Computed values

Within r²SCAN, an O atom (of a hydroxyl; neighbours Ga at 1.93 Å (which has 4 O), In at 2.28 Å (7 O); H at 1.003 Å; 1.0 Å from the defect) at interstitial H (charge -1; as a hydroxyl; nearest metals Ga at 2.4 Å, In at 2.6 Å, Ga at 2.7 Å, Ga at 2.8 Å and Ga at 3.1 Å) in amorphous indium gallium oxide with an atomic In:Ga ratio of 1:2 (remark: such values missed their lab check; a learned potential made the glass; metals trap two of the electrons, and in HSE06 such forms are almost never as stable as charge +1; includes a lasting rearrangement of the glass) is found to have a ¹⁷O quadrupole coupling constant (C_Q) of -4.33 MHz and an electric field gradient asymmetry parameter of 0.84.
Within LAK on r²SCAN geometries, a Ga atom (with a share of the trapped electrons; neighbours O at 1.84, 1.91 and 1.94 Å; nearest metal Ga at 2.40 Å; 3.2 Å from the defect) at interstitial H (charge -1; as a hydroxyl; nearest metals Ga at 2.5 Å, Ga at 2.8 Å, Ga at 2.8 Å, Ga at 2.8 Å and Zn at 3.2 Å) in amorphous gallium zinc oxide with an atomic Ga:Zn ratio of 5:1 (remark: such values missed their lab check; a learned potential made the glass; metals trap two of the electrons) is found to have a ⁷¹Ga NMR quadrupolar coupling parameter C_Q of -24.5 MHz and an electric field gradient asymmetry parameter of 0.25.
Within ωB97M-V/SMD//B3LYP-D4 with 12 explicit outer waters, [Cu(C6H4N3)2]⁻(aq) (linear, singlet, ligand bound by 2 ring N; ligand, in any protonation state: benzotriazole) is found to have a combined IAO charge of all outer-sphere H2O molecules of -0.37 e.
Within ωB97M-V//ωB97X-D3(BJ), gaseous Rh(cyclo[CH2CHCHCHCHCH])(EtCp) is found to have a lowest-energy spin multiplicity of 2.
Within PBEsol on rescaled r²SCAN geometries, a free-standing 0.71 nm thick (10-10) film of Ta2N in P-3m1 (8 atomic layers, both faces Ta-terminated and cut 0.89 Å above the next Ta layer, 300 K, current along [0001]) (remark: not checked against measurements; functionals differ widely on its moments) is found to have a G_ball/W of 6.95 G₀/nm, a ballistic conductance per unit area of 0.761 ×10¹⁵ S/m², a specific ballistic conductance (G/A) divided by its bulk value of 0.836 and a conductivity ratio σ/σ_bulk assuming equal, constant relaxation times of 0.392.
A Zn atom (bonded to 4 O; 2.52 Å from the defect) at an O vacancy holding two H (charge +2; as one H on metal and a hydroxyl; the missing O was bonded to 1 Ga and 3 Zn; nearest metals Ga at 1.7 Å, Zn at 2.1 Å, Zn at 2.3 Å, Zn at 2.9 Å and Ga at 3.4 Å) in amorphous gallium zinc oxide with an atomic Ga:Zn ratio of 1:2 was studied in LAK on r²SCAN geometries (remark: such values missed their lab check; a learned potential made the glass), where its nuclear quadrupole coupling constant C_Q of ⁶⁷Zn equals 18.1 MHz.
Within harmonic transition-state theory on rev-vdW-DF2, the reaction Al(CH3)2Cl* → Al(CH3)Cl* + CH3* on Al/Co-terminated CoAl(110) precovered with 3.3 PF3 per nm² (0.91 nm² cell) (remark: this method missed its lab check on clean surfaces' barriers; an adsorbate has partly split; may be too fast, as any rise to the separated fragments isn't counted) is found to have a log10(k_1/s⁻¹), forward step, T = 200 °C of 10.2, a log10(k_1/s⁻¹), forward step, T = 300 °C of 10.5 and a log10(k_1/s⁻¹), forward step, T = 400 °C of 10.8.
Within r²SCAN, the Zr(Hf)–W(Hf) complex in monoclinic HfO2 in P2_1/c (in the q = +2 charge state) (remark: such values missed their lab check) is found to have an oxygen 1s initial-state core-level shift (CLS) in binding energy with respect to the pristine crystal, for the one atom with the lower value among 2 inequivalent types 3.0 Å from the center of the defect of 0.47 eV, an O 1s BE(defective) − BE(pristine), initial state only, single atom, higher-valued of 2 kinds of site at 3.0 Å from the defect centre of 1.39 eV, an initial-state shift in O 1s core-electron binding energy (ΔCEBE) from its perfect-crystal value, for a single atom 3.1 Å from the defect center of 0.41 eV, an initial-state shift in O 1s core-electron binding energy (ΔCEBE) from its perfect-crystal value, for a single atom 3.2 Å from the defect center of 1.04 eV, an initial-state shift in O 1s core-electron binding energy (ΔCEBE) from its perfect-crystal value, for a single atom 3.7 Å from the defect center of 0.42 eV and an initial-state shift in O 1s core-electron binding energy (ΔCEBE) from its perfect-crystal value, for a single atom 3.8 Å from the defect center of 0.60 eV.
Within RPBE on r²SCAN geometries, vacancy-mediated migration of Zn in OsAl in Pm-3m (substitutional on the Os site, paired with V_Os) (remark: not checked against measurements; an upper bound; activation energies built on it missed their lab check) is found to have a migration barrier in all three dimensions of 2.89 eV and a highest saddle-point energy for solute jumps, relative to the most stable solute–vacancy pair of 1.90 eV.
One CO2 molecule in amorphous GeS2 was studied in transition-state theory on r²SCAN on r²SCAN+rVV10 geometries (remark: not checked against measurements; a learned potential made the glass; may hold only below about 10^5 Pa; uncertain by an order of magnitude or more; a real film may be far more permeable; in some cells the barrier is only a lower bound for its path), where its decadic logarithm of the gas permeability coefficient in mol/(m s Pa), low-concentration limit, 25 °C, median of 5 model cells equals -26.4.
a Si dangling bond (backed by two O and one Si) near the interface of SiO2 on Si(001) (model 2) (0.9 Å into the amorphous SiO2 from interface 1, total charge 0, reaction: Si-H + H2S → Si-SH + H2) was studied in r²SCAN+rVV10 + transition-state theory with a kT/h prefactor (remark: one path at one site in one model; not checked against measurements), where its order of magnitude, log10(k/s⁻¹), of the forward rate with zero-point vibrational energy correction at 125 °C equals -6.6, its order of magnitude, log10(k/s⁻¹), of the forward rate with zero-point vibrational energy correction at 400 °C equals 1.6, its log10 k_r (s⁻¹, ZPE-corrected, T = 125 °C) equals -2.6 and its log10 k_r (s⁻¹, ZPE-corrected, T = 400 °C) equals 4.0.
Within r²SCAN, the Mn_Co-C_i pair in Co in Fm-3m (108-site supercell, 1.95 Å separation, 4 shared host neighbours, C coordinated by 5 Co, antiparallel moments) (remark: not checked against measurements; r2SCAN overstates cobalt's moment) is found to have an E_b (positive if bound) of 0.237 eV.